DFT results

[PBEsol ΔSCF on r²SCAN+rVV10 geometries] amorphous HfO₂ bearing 6.7 OH groups per square nanometer, surface Hf atom (bonded to 6 O, and to F of the adsorbate; 3.1 Å below the adsorbate-free surface's top heavy atom) beside intact adsorbed WF6, coverage 0.84 per nm² (remark: its lab check passed, but had no case like this; one small patch, and a learned potential made the glass; partly dissociated, with a bond stretched by over 18%; its calibration, in a metal, may not carry over; a bond of the surface opens; less sure for a transition metal in a compound): binding energy Eb of the hafnium 4f7/2 level with respect to the vacuum level of the surface without adsorbates (calibrated to one measured line) = 20.86 eV
[ωB97M-V//ωB97X-D3(BJ)] gas-phase ion-pair formation e⁻ + CoCp(OH2) → Co(OH2)⁺ + Cp⁻ + e⁻ (remark: not checked against measurements; an electronic state is unsure): 0 K thermochemical limit for the reaction = 7.64 eV
[r²SCAN] CdS in P63mc, I3 (T2) stacking fault on (0001), repeated every 54 Å (remark: not checked against measurements): calculated band gap of the unfaulted crystal = 1.640 eV
[r²SCAN] ruthenium monosilicide (RuSi) in Pm-3m, cubic, in tension along [100], other stresses relaxed (remark: past the first instability in r2SCAN): stored elastic energy at 8.8% elongation = 111.5 meV/atom, stored elastic energy at 10% elongation = 138.4 meV/atom, stored elastic energy at 10.9% elongation = 158.5 meV/atom, stored elastic energy at 12.5% elongation = 192.4 meV/atom, stored elastic energy at 15% elongation = 243.3 meV/atom
[r²SCAN+rVV10] Cl/Si(100)-(2×1) (1 ML, one Cl per dimer atom), surface Si atom (bonded to Cl and 2 Si, and to C of the adsorbate; 1.8 Å below the adsorbate-free surface's top heavy atom) beside reacted EtCOOH (inserted into a surface Si-Si bond), coverage 0.85 per nm² (remark: other products may be lower): length of the Si–Cl bond = 2.05 Å, min. Si-Si bond distance = 2.32 Å, longest Si–Si bond length = 2.38 Å, bond length between surface Si and adsorbate C = 1.91 Å
[RPBE on rescaled r²SCAN geometries] copper (Cu) in Fm-3m, cubic, interstitial-interstitial C–O complex, 108-site supercell, 4.34 Å apart, sharing no host neighbours, C beside 6 Cu, O beside 6 Cu (remark: not checked against measurements; may not be converged with the k-mesh): binding energy of the complex (positive if association is favoured) = 0.002 eV
[r²SCAN] α-In₂Se₃-type Ga₂S₃ monolayer, at -4% biaxial strain, uniform polarization reversal at fixed lattice (remark: not checked against measurements): switching barrier = 142.73 meV per 5-atom cell
[PBE0-D3(BJ)/SMD//B3LYP-D4] hydrolytic cleavage of the silicon–oxygen bond of the SiO₂ model compound Si(OSiH₃)F₂-OSiH₃ by H2O in an aqueous medium, 3 further explicit waters, in pure water, associative path (remark: this method missed its lab check; in ωB97M-V/SMD it lies below a neighboring minimum, so is no barrier from that side): Gibbs free energy of the second transition state (H transfer) relative to the separated reactants at 25 °C = 29.4 kJ/mol
[ωB97M-V/SMD//B3LYP-D4] aqueous cleavage of the Sb-O bond of Sb(OH)2-OSb(OH)2 (a cluster model of the native oxide of a III-V compound of Sb) by HCl, 3 further explicit waters, etchant at 1 mol/L, its parts already together, associative path (remark: this method missed its lab check; in ωB97M-V/SMD it lies below a neighboring minimum, so is no barrier from that side): Gibbs free energy of the first transition state (Sb-Cl bond formation and H transfer) relative to the separated reactants at 25 °C = 7.1 kJ/mol
[HISS + one-dimensional multiphonon theory with HSE06 coupling] HfZrO4 in Pc, Mn on Hf's site, net spin 4 μB at charge -1 and 5 μB at charge -2 (remark: such values missed their lab check badly, and real capture can be far faster): direct NMP electron capture cross section, 300 K, charge state -1 = 5.9e-22 cm²
[LDA on r²SCAN+rVV10 geometries] unsupported 6-cation-layer slab model of the rutile (P42/mnm) GeO₂ (101) surface, 2×1 cell, with 2 HCl taken up on each face per 46 Å² cell (remark: not checked against measurements): surface energy γ (mean of both faces, relative to the crystal and free HCl at 0 K) = 0.59 J m⁻², E_rel (refs. bulk P42/mnm rutile and free HCl, 0 K) = 142.6 meV per cation, [E(slab + n HCl) − E(bare slab) − n E(HCl)]/n = -1.955 eV
[rev-vdW-DF2] Rh(cyclo[C(CHCH₃)CHCHCHCH]) adspecies on the (111) surface of rhodium (remark: this method missed its lab check): formation energy E_f with respect to solid rhodium and gaseous CH₄ and H₂ = 6.20 eV
[CCSD(T)//PBE0-D3(BJ)] gas-phase reaction WCl4(OiPr)2 → WCl4(OiPr) + OiPr (remark: not checked against measurements): bond strength as the dissociation enthalpy at T = 298 K = 306.0 kJ/mol
[DFT-LDA] CaTiO₃ perovskite, (001) film clamped to the lattice of SrMoO3, space group Pmn21, pseudocubic axes a ≤ b, single domain at 0 K and fixed strain (remark: the same calculation in r2SCAN+rVV10 missed its lab check; the cell is polar, so this may be a frozen ferroelectric's response; r2SCAN+rVV10 overestimates undoped CaTiO3's permittivity): average static permittivity ⟨εs⟩ = 39.5, through-thickness static relative permittivity = 43.1, static k-value in the a direction = 37.7, static dielectric constant along b = 37.7, c-axis static κ = 43.1
[PBEsol (partly with r²SCAN force constants) + T-matrix and Boltzmann transport] 3C-SiC in F-43m, Be on C's site, neutral, 2 unpaired electrons (remark: the same calculation in r2SCAN missed its lab check; leaves out scattering by the defect's spin or reorientation; may not be converged in the phonon mesh; from a small supercell, whose images affect the defect strongly): kL (300 K, defect conc. 1e17 cm⁻³) = 478 W/(m·K), lattice component of the thermal conductivity at 300 K with 1 × 10¹⁸ defects per cm³ = 444 W/(m·K), phononic thermal conductivity at 300 K with 1 × 10¹⁹ defects per cubic centimetre = 317 W/(m·K), lattice thermal conductivity at 300 K for a defect concentration of 1 × 10²⁰ cm⁻³ = 140 W/(m·K)
[r²SCAN+rVV10] one Cr atom on free-standing monolayer 1T-TiS2 with two S vacancies, one in each face and as close as they can be, where it lands: q_Bader(Cr) = 0.90 e, atomic moment of chromium by Hirshfeld analysis = 4.11 μB, net spin moment = 0 μB, closest Cr–S distance = 2.42 Å, closest Cr–Ti distance = 2.83 Å
[r²SCAN] polar orthorhombic (Pca21) Hf₀.₅Zr₀.₅O₂ with Fe on 18.8% of the cation sites and compensating vacancies on 4.69% of the O sites, stress-free, one quasi-random Hf13Zr13Fe6O61 cell, single domain, axis 1 the long one and 3 along the polarization as counted from fluorite (remark: not checked against measurements; an electronic state is unsure): second-order elastic constant C11 = 308 GPa, second-order elastic constant C22 = 354 GPa, second-order elastic constant C33 = 348 GPa, second-order elastic constant C23 = 118 GPa, second-order elastic constant C13 = 98 GPa, second-order elastic constant C12 = 127 GPa
[r²SCAN] amorphous oxide of In and Zn in the atomic ratio 2:1, In atom (bonded to 5 O and 1 H; to 5 O without the defect; 1.99 Å from the defect) at an O vacancy holding one H (charge -1; as H on metal; the missing O was bonded to 3 In and 1 Zn; nearest metals In at 1.8 Å, In at 2.0 Å, Zn at 2.1 Å, In at 3.2 Å and In at 3.4 Å) (remark: such values missed their lab check, which had only other elements; a learned potential made the glass; it may ionize in a larger cell; metals trap two of the electrons, and in HSE06 such forms are almost never as stable as charge +1; includes a lasting rearrangement of the glass): quadrupole coupling constant C_Q of ¹¹⁵In = -156 MHz, asymmetry ηQ of the quadrupole coupling tensor = 0.56
[LAK on r²SCAN geometries] amorphous Ga-Zn oxide (Ga:Zn = 5:1), Ga atom (neighbours O at 1.91, 1.92, 1.94, 1.96 and 1.98 Å; nearest metal Ga at 2.83 Å; 4.82 Å from the defect) at an O vacancy (charge +1; the missing O was bonded to 2 Ga and 1 Zn; nearest metals Ga at 1.6 Å, Zn at 2.0 Å, Ga at 2.5 Å, Ga at 2.8 Å and Ga at 3.2 Å) (remark: a learned potential made the glass; this form is never the stable one in HSE06): integrated s spin density within the atom's PAW sphere = 0.003 electrons, p-orbital spin population in the atom's PAW sphere = 0.002 electrons, d contribution to the atomic spin moment inside the PAW sphere = 0.001 electrons
[optB88-vdW//rev-vdW-DF2] dissociation of adsorbed CHC into C2* and H* on Al-terminated RuAl(100) (remark: the same calculation in rev-vdW-DF2 missed its lab check): activation energy from the adsorbed reactant = 0.64 eV
[r²SCAN+rVV10//rev-vdW-DF2] the reaction HfI* → Hf* + I* on Si-terminated HfSi(210) (axes b < c < a) (remark: this method puts whole depositions too far uphill): reaction energy for separately adsorbed reactants and products = 1.16 eV
[HSE06 (partly with r²SCAN force constants) + T-matrix and Boltzmann transport] cubic boron arsenide in F-43m, cubic, C interstitial (Cᵢ), charge +1, 1 unpaired electron, no free-carrier scattering, 1e20 defects/cm³ (remark: the same calculation in r2SCAN missed its lab check on dopants that give free carriers; leaves out scattering by the defect's spin or reorientation; from a small supercell, whose images affect the defect strongly): lattice thermal conductivity κL at 300 K for a boundary mean free path of 20 nm = 19.4 W/(m·K), lattice thermal conductivity κL at 300 K for a boundary mean free path of 100 nm = 51.9 W/(m·K), lattice thermal conductivity κL at 300 K for a boundary mean free path of 1000 nm = 98.1 W/(m·K)
[LC-ωPBE] trivalent Si center back-bonded to two Si atoms and one O atom near the interface of Si(001)/SiO₂/HfO₂, 0.6 Å into the Si from interface 1, the upper (001) face of Si against SiO2, total charge 0, reaction: Si• + H2O → Si-OH + H (remark: one path at one site in one model; the molecule starts bonded to another atom; the released atom ends up bonded, not free; an end point may not be fully relaxed; the path dips below its end; not checked against measurements): energy of reaction (final minus initial state) = 1.50 eV
[HSE06 on r²SCAN+rVV10 geometries] 2H-WS₂ (space group P63/mmc) doped with 2.3×10²¹ cm⁻³ arsenic occupying 6.25% of the sulfur sites, bulk layered crystal, periodic array of neutral dopants, at the undoped r2SCAN+rVV10 lattice, no spin-orbit coupling (remark: not checked against measurements): Fermi level depth below the valence band maximum (undoped host, rigid-band approximation, same hole concentration) = 0.745 eV, rigid-band density of states at the Fermi level of the undoped host at the same hole concentration = 9.6e+21 per eV per cm³
[DD-PBE0 on HSE06 geometries] beta-silicon nitride, C interstitial (Cᵢ), charge +1, spin 1/2, about C1 symmetry, nucleus: N with 1 C at 1.36 Å and 2 Si at 1.72 Å, 1.36 Å from the atom with the most spin: isotropic hyperfine parameter A_iso of ¹⁴N = -3.08 MHz, dipolar hyperfine coupling T of ¹⁴N (A∥ = A_iso + 2T) = 3.69 MHz, ¹⁴N nuclear quadrupole coupling constant = -3.57 MHz, N↑ − N↓ in the atom's Voronoi cell = 0.053 electrons
[r²SCAN] amorphous InGaZnO4 (cooled at 270 K/ps), O atom (bonded to 1 In, 1 Ga and 2 Zn at 1.91 to 2.18 Å), defect-free, quenched sample 7 (remark: such values missed their lab check; a learned potential made the glass): C_Q (e²qQ/h) of ¹⁷O = 2.13 MHz, asymmetry ηQ of the quadrupole coupling tensor = 0.27
[optB88-vdW//rev-vdW-DF2] CH₃O adlayer on the Ir(111) surface, 1.03 nm² cell: adlayer energy of formation normalized per adsorbate, 8.7 adsorbates per nm², reference gases CH₄, H₂O and H₂ = 1.19 eV, adlayer energy of formation normalized per adsorbate, 9.7 adsorbates per nm², reference gases CH₄, H₂O and H₂ = 1.33 eV, adlayer energy of formation normalized per adsorbate, 10.7 adsorbates per nm², reference gases CH₄, H₂O and H₂ = 1.48 eV
[r²SCAN-D4//ωB97X-D3(BJ)] gaseous GaMe2F, name: fluorodimethylgallium (remark: this method's mean absolute error is over its lab check's limit): vertical IP = 9.92 eV
[rev-vdW-DF2//r²SCAN+rVV10] initially bare diamond(100), with symmetric dimers (2×1), after adsorbing 23.7 H per nm², reaction 1/2 H2(g) → H(surface), 1.01 nm² cell (remark: r2SCAN+rVV10 missed its lab check on metals; a rebuilt layer, which a real surface needn't reach; r2SCAN+rVV10's magnetism here may be an artefact): average reaction energy from zero to this coverage = -1.24 eV, mean reaction energy between 19.8 nm⁻² and this coverage = -0.14 eV
[HSE] wurtzite gallium(III) nitride in P6₃mc, hexagonal, Fe interstitial (Feᵢ), charge +2, spin 2, about Cs symmetry, nucleus: N with 1 Fe at 1.93 Å and 4 Ga at 1.99 to 2.20 Å, 1.93 Å from the atom with the most spin: smallest-magnitude principal value of the ¹⁴N hyperfine tensor = 4.21 MHz, ¹⁴N HFC principal value Aii (second largest in magnitude) = 4.53 MHz, largest-magnitude principal value of the ¹⁴N hyperfine tensor = 4.89 MHz, core-polarization contribution to the ¹⁴N isotropic hyperfine coupling constant = -2.17 MHz
[harmonic transition-state theory on RPBE//rev-vdW-DF2] IrCl(CO)₂* fragmentation step giving IrCl(CO)* + CO* on an IrAl(110) slab with an Al/Ir mixed termination (remark: the barrier may be too low, as DFT didn't follow the whole path): log10 k_fwd (s⁻¹) at 200 °C = 11.4, log10 k_fwd (s⁻¹) at 300 °C = 11.6, log10 k_fwd (s⁻¹) at 400 °C = 11.7, 300 °C reverse rate constant per site at unit coverages, log10(k/s⁻¹) = 4.7
[ωB97M-V/SMD//B3LYP-D4] aqueous cleavage of the Si-O bond of Si(OSi(OH)3)F2-OSi(OH)3 (a cluster model of SiO2) by HF with H3O⁺, 3 further explicit waters, etchant at 1 mol/L, its parts already together, associative path (remark: this method missed its lab check; in ωB97M-V/SMD it lies below a neighboring minimum, so is no barrier from that side): Gibbs free energy of the second transition state (H transfer) relative to the separated reactants at 25 °C = 33.4 kJ/mol, G(TS3, Si-O breaking) − ΣG(isolated reactants) at 25 °C = 34.7 kJ/mol